When cubic Ag3 Na1 Te4 Ti1 (P-43m, No. 215) is calculated with r2SCAN, the m_e* is 1.76 m0.
We ran PBEsol on orthorhombic Cd1 Cu2 Hf1 Se2 Te2 (Fmm2, No. 42) (remark: doubtful) and found that its hole effective mass (harmonic mean over directions) is 0.527 m0.
When monoclinic Mg3 Nb2 O8 (C2/m, No. 12) is calculated with r2SCAN-L (remark: doubtful: it includes the strain energy of another functional's geometry), the ΔE_f is -2.9 eV atom⁻¹.
When ScMo2AlIn3 (Cmmm) (Cmmm order with 50% unlike pairs) is calculated with PET-OMat-S (machine-learned potential), the bulk modulus B is 115 GPa.